Calculated properties

According to HSE06@PBE, KNbO3 in Pm-3m (-1% biaxial strain in the (001) plane) has a computed Eg of 3.4 eV. At the mBJ level, Sc2AsPO8 in I-4m2, no. 119 (ε_biax = -1.5% in the (001) plane) shows a computed Eg of 5.4 eV.